DFT results

ThCaRb₂O₄ [P2/m, No. 10] was studied in HSE, where its computed E_g equals 4.59 eV. Within HSE, AlBP2 [P-4m2] is found to have a computed E_g of 1.29 eV. Within rMGGAC, BeS [P-3m1] (on the lattice of BeSe) is found to have a computed E_g of 4.56 eV. As measured, unstrained BeS (F-43m) has a band gap of 5.5 eV. ordered AlAs₀.₂Sb₀.₈ [I4̄, No. 82] (at 1.5 GPa) was studied in HLE17, where its computed E_g equals 1.87 eV.